First-principles data

Compound	Symmetry	Method	Fermi-level DOS projected onto Au 5d orbitals (per eV per Au atom)	Fermi-level DOS projected onto In 5s orbitals (per eV per In atom)	Fermi-level DOS projected onto In 5p orbitals (per eV per In atom)
AuIn2	C2/m	r2SCAN	0.064	0.091	0.31